DFT results

At the r²SCAN ΔSCF on HSE06 geometries level, an O atom (bonded to 3 Ga at 1.88 to 2.00 Å; 2.9 Å from the defect's centre; 4.8 Å into the amorphous InGaZnO4 from the other interface) at an O vacancy (charge 0; 6.5 Å into the amorphous InGaZnO4 from the interface) in a stack of HfO2 on InGaZnO4 (both amorphous) (remark: atoms' shifts narrowly missed their lab check; one small model of the interface) shows an O 1s chemical shift from the average binding energy in the bulk-like region of the amorphous InGaZnO4 in the absence of the defect of 0.70 eV. According to HSE06 hybrid DFT, rhenium substituting for gallium (Re_Ga) in gallium(III) antimonide has a closest rhenium–antimony distance, charge state 0 of 2.57 Å, an off-centre displacement of the Re atom at charge 0 of 0.04 Å, a closest rhenium–antimony distance, charge state -1 of 2.55 Å and an off-centre displacement of the Re atom at charge -1 of 0.12 Å. At the optB88-vdW on rev-vdW-DF2 geometries level, an ordered monolayer of C6H6O (R-OH → RO* + ½ H2, R = phenyl) on clean Ta(110) (3.72 molecules per nm², 2 per cell) (remark: this kind of calculation missed its lab check; such changes were mostly too negative; noisy by about 0.05 eV; a ring has leant over, and binds through its carbons) shows a coating-induced work function change of -1.83 eV. According to harmonic transition-state theory on optB88-vdW//rev-vdW-DF2, the step Al(CH3)3* → Al(CH3)2* + CH3* on the θ phase of CuAl2, (101) facet, Al/Cu-terminated (remark: the same calculation in rev-vdW-DF2 missed its lab check on barriers; it probably has a faster way to split) has a log10(kf/s⁻¹) at 200 °C of 12.7, a log10(kf/s⁻¹) at 300 °C of 12.7, a log10(kf/s⁻¹) at 400 °C of 12.7, a log10 kb (s⁻¹ per site, unit coverages) at 300 °C of 8.4 and a log10 of the reaction probability per gas-surface collision at 300 °C of 0.0. According to DD-r²SCAN, Pb on Zr's site in monoclinic ZrO2 (P21/c) (net spin 1 μB at charge -1 and 0 μB at charge -2) (remark: one charge is never the lowest (negative U); the host also self-traps holes; such values missed their lab check) has an Eem for hole capture at q = -2 (vertical, if radiative) of 2.25 eV and an E_abs for hole photoemission to the valence band from q = -1 (vertical) of 4.34 eV. According to r²SCAN+rVV10, interstitial oxygen near the interface between amorphous HfO2 and monolayer MoS2 (3.7 Å into the amorphous HfO2 from interface 2, bonded to 1 Hf + 1 O at charge +1, bonded to 3 Hf at charge -2) (remark: one site in one model; a metastable level in HSE06; the defect moves or rebonds away from this site; not converged with the cell's size; its depth differs with its charge; the same calculation in HSE06 missed its lab check) has a trap energy above the valence band of 1L MoS2, 0/-1 transition of 1.43 eV. According to DD-r²SCAN, the magnesium–magnesium complex (Mg_B–Mg_B) in cubic boron nitride (F-43m, no. 216) (in its lowest form at each charge) (remark: not checked against measurements) has a (0/-) thermodynamic transition level above the valence band edge of 0.81 eV, a pressure coefficient of the energy separation from the VBM up to the (0/-1) level of 2 meV/GPa and a shift per unit pressure of the (0/-1) trap depth measured from the conduction band edge, EC − ET of 2 meV/GPa. According to optB86b-vdW on r²SCAN geometries, Li on Al's site in PtAl2 (Fm-3m) (remark: not checked against measurements) has a Li impurity formation energy, referenced to bulk Li and bulk Al of 0.77 eV. According to r2SCAN meta-GGA, an O atom (bonded to 2 In and 1 Ga; 3.55 Å from the defect) at an O vacancy with one H 4.3 Å away (charge -1; as H on metal; the missing O was bonded to 1 In and 2 Ga; the metals nearest to the vacant site are Ga at 1.6 Å, Ga at 1.7 Å, In at 1.8 Å, Ga at 2.7 Å and Ga at 4.2 Å) in amorphous indium gallium oxide with an atomic In:Ga ratio of 1:1 (remark: not checked against measurements; a learned potential made the glass; metals trap two of the electrons, and in HSE06 such forms are almost never as stable as charge +1; without the cell's charged background, about 0.2 eV higher per unit of positive charge; with the core hole its sign may differ) has an O 1s BE shift (initial state only) vs. mean O BE of the defect-free film of -0.19 eV and an initial-state ΔBE(O 1s) vs. the same atom without the defect of 0.01 eV. According to optB88-vdW//rev-vdW-DF2, RhCl(CO)2* + H* → Rh(CO)2* + HCl* over the Al/Rh-terminated (110) face of RhAl at an initial H coverage of 11.9 nm⁻² (1.01 nm² cell) (remark: the same calculation in rev-vdW-DF2 missed its lab check on clean surfaces' barriers; the clean surface's value is doubtful) has a transition-state destabilization relative to the clean surface, both energies referenced to the gas (positive = less stable) of 0.31 eV. According to rev-vdW-DF2//r²SCAN+rVV10, the reaction O-AlMeCl* + H2O2 → O-AlCl(OOH)* + CH4 (co-reactant's ligand exchange; following O-H* + AlMe2Cl → O-AlMeCl* + CH4; the grafted Al is bonded to one O and one OH of the surface) on α-cristobalite SiO2(101) with 4.9 single silanols per nm² (1.63 nm² cell) (remark: not checked against measurements) has a reactant Ead (negative for exothermic adsorption) of -0.83 eV, an energy of reaction ΔEr (reactants and products both separated) of -1.36 eV, a ΔE from infinitely separated reactants to infinitely separated products for the best of the sites tested of -1.47 eV, a reaction energy from isolated reactants to adsorbed products (before desorption) of -1.55 eV and a desorption energy E_des of the gaseous product of 0.19 eV. At the PBEsol + non-self-consistent spin-orbit coupling on rescaled r²SCAN geometries level, an isolated 1.49 nm thick (110) slab of cubic gold dialuminide (Fm-3m, no. 225) (7 atomic layers, 300 K, current along [1-10]) (remark: not checked against measurements) shows a ballistic conductance per unit width G/W of 11.4 G₀/nm, a ballistic Landauer conductance per cross-sectional area G/A of 0.596 ×10¹⁵ S/m², a ballistic G/A as a fraction of the bulk value of 0.896 and a conductivity normalised by its bulk value at the same constant τ of 0.703.